When NiAl3O5 in P2/m, #10 is calculated with r²SCAN+U, the shear modulus is 58 GPa and the tensile modulus is 154 GPa. We ran DFT (PBEsol) on Mn4Fe3S7 in Pmmn, #59 and found that its shear modulus is 16 GPa and its tensile modulus is 39 GPa. When bismuth niobate (BiNbO4) in C222_1, #20 is calculated with DFT (r2SCAN), the shear modulus is 21 GPa and the tensile modulus is 49 GPa. We ran DFT (r2SCAN) on NiIr2O6 in P321, #150 and found that its shear modulus is 117 GPa and its tensile modulus is 303 GPa. When Li4Co3CrO8 in R-3m, #166 is calculated with r²SCAN+U, the shear modulus is 100 GPa and the tensile modulus is 248 GPa. We ran DFT (r2SCAN) on CaPtTl2 in Cmcm, #63 and found that its shear modulus is 20 GPa and its tensile modulus is 53 GPa. When ThZr3Ni2 in Fmm2, #42 is calculated with DFT (r2SCAN), the shear modulus is 32 GPa and the tensile modulus is 89 GPa. We ran r²SCAN+U on LiMgTiSbO6 in R3, #146 and found that its shear modulus is 71 GPa and its tensile modulus is 180 GPa. We ran r²SCAN+rVV10 on manganese disulfide (MnS2) in Fd-3m, #227 and found that its shear modulus is 33 GPa and its tensile modulus is 81 GPa. We ran DFT (r2SCAN) on CrWN2 in Amm2, #38 and found that its shear modulus is 125.7 GPa and its tensile modulus is 327 GPa. When NaTcO(AsO4) in C2/c, #15 is calculated with DFT (r2SCAN), the shear modulus is 51 GPa and the tensile modulus is 129 GPa. We ran r²SCAN+U on Li2CrVO4 in P4122 and found that its shear modulus is 88 GPa and its tensile modulus is 218 GPa. When BeCN2 in Cc, #9 is calculated with DFT (r2SCAN), the shear modulus is 154 GPa and the tensile modulus is 372 GPa. We ran r²SCAN+U on NaFe3Pd2O9 in R-3c and found that its shear modulus is 68 GPa and its tensile modulus is 182 GPa. We ran DFT (r2SCAN) on NaZnP in P6_3/mmc, #194 and found that its shear modulus is 32 GPa and its tensile modulus is 78 GPa. We ran DFT (r2SCAN) on rock-salt CaSe in Fm-3m and found that its shear modulus is 36 GPa and its tensile modulus is 88 GPa. When L21 Fe2MnSi is calculated with DFT (r2SCAN), the shear modulus is 138 GPa and the tensile modulus is 344 GPa. We ran DFT (r2SCAN) on Ni2Pd3Ag in P4/mmm, #123 and found that its shear modulus is 58 GPa and its tensile modulus is 155 GPa. We ran DFT (r2SCAN) on Mn4Ni2As in P4/mmm, #123 and found that its shear modulus is 51 GPa and its tensile modulus is 128 GPa. When Ni3Pd6Te in C2/m, #12 is calculated with DFT (r2SCAN), the shear modulus is 40 GPa and the tensile modulus is 110 GPa. We ran r²SCAN+rVV10 on trigonal strontium digermanide and found that its shear modulus is 34 GPa and its tensile modulus is 85 GPa. We ran DFT (r2SCAN) on CaLaCo2Ni6B2 in Cmmm, #65 and found that its shear modulus is 62 GPa and its tensile modulus is 161 GPa. We ran DFT (r2SCAN) on Er2FeNiC2 in P42/mmc and found that its shear modulus is 69 GPa and its tensile modulus is 178 GPa. We ran r²SCAN+rVV10 on BiNiO2F in Imma, #74 and found that its shear modulus is 47 GPa and its tensile modulus is 126 GPa. When W2Ni3B in P6_3/mmc, #194 is calculated with DFT (r2SCAN), the shear modulus is 123 GPa and the tensile modulus is 324 GPa. We ran DFT (r2SCAN) on RbAl(SeO4)2 in P-3, #147 and found that its shear modulus is 26 GPa and its tensile modulus is 60 GPa. When CdBr3Cl2 in P-1 is calculated with r²SCAN+rVV10, the shear modulus is 7 GPa and the tensile modulus is 17 GPa. When PtCu22Au4 in F-43m is calculated with DFT (r2SCAN), the shear modulus is 49 GPa and the tensile modulus is 133 GPa. We ran r²SCAN+U+rVV10 on NiMoCl6 in R-3 and found that its shear modulus is 29 GPa and its tensile modulus is 71 GPa. We ran r²SCAN+U on manganic phosphate (MnPO4) in C2/c, #15 and found that its shear modulus is 63 GPa and its tensile modulus is 153 GPa. We ran DFT (r2SCAN) on MgW2N4 in R-3m, #166 and found that its shear modulus is 225 GPa and its tensile modulus is 543 GPa. We ran r²SCAN+rVV10 on chalcopyrite AIS and found that its shear modulus is 13 GPa and its tensile modulus is 38 GPa.